Simulation summary

According to GGA-PBE, an isolated sheet of ZnSnPCl (remark: doubtful) has an ionization energy of 4.78 eV.
At the GGA-PBEsol level, rhombohedral Pb4SnSeTe4 (R3m) shows an energy of formation of -0.39 eV/atom.
According to MACE-MPA-0 (machine-learned potential), tetragonal Fe2VTi (P4/mmm) (+2.4% uniaxial strain along [001]) has a volume of 12.5 Å³/atom.
According to GFN1-xTB (tight binding), trigonal SnSi4C5 (P3m1) has a volume of 11.7 Å³/atom.
According to GGA-PBE, orthorhombic NiNaKF4 (Fmm2) (+1% biaxial strain in the (110) plane) has a volume of 14.7 Å³/atom.
According to r²SCAN, trigonal ZnMg2O3 (P-3m1) has a volume of 9.4 Å³/atom.
According to PBE+D3(BJ), trigonal MoNbS2Se2 (P3m1) (+1.6% biaxial strain in the (0001) plane) has a lattice constant a of 3.339 Å, a lattice constant c of 12.24 Å, a density of 5.775 g/cm³, a mean distance to the nearest neighbour of 2.487 Å, a shortest distance from Se to its first shell of neighbours of 2.550 Å and a longest distance from Se to its first shell of neighbours of 2.595 Å.
According to GGA-PBEsol, orthorhombic ZnCd2S2Se (Imm2) (+1% uniaxial strain along [100]) has a mean electron mass of 0.10 m_e.
According to r²SCAN, wurtzite SiGe (-1.2% uniaxial strain along [11-20]) has an energy relative to the unstrained cell of 1.645 meV/atom and a uniaxial stress, positive in tension of -2.037 GPa.
At the PET-OMat-S (machine-learned potential) level, LaFeZn2 (P4/mmm) (remark: not the ground state) shows an elastic constant C44 of 36.96 GPa and a Poisson's ratio (Hill average) of 0.372.
According to PET-MAD-S 1.6 (machine-learned potential), hexagonal Al3Zr3C5 (P6_3/mmc) (-1% biaxial strain in the (0001) plane) has a volume of 12.1 Å³/atom.
At the GGA-PBEsol level, rhombohedral ZnCdTeSe (R3m) shows a hole mass (harmonic mean over directions) of 0.156 m_e.
According to r²SCAN, tetragonal Pt3FeNi4 (I4/mmm) has a calculated band gap of 0.00 eV.
At the DFT-LDA level, epsilon-GaTe (P-6m2) shows an energy of formation of -0.31 eV/atom. Experimentally, GaTe (C2/m) has a formation enthalpy of -78.8 kJ/mol (298 K, calorimetry).
At the GGA-PBEsol level, Ba2TaTiO6 (Fm-3m) shows a lowest optical phonon at the zone centre (negative if imaginary) of 126.4 cm⁻¹.
At the r²SCAN level, tetragonal TlCo3O4 (I4/m) shows a calculated gap between filled and empty bands at the mesh's k-points, which can be wider than the band gap (0 if under 0.1 eV) of 0.10 eV.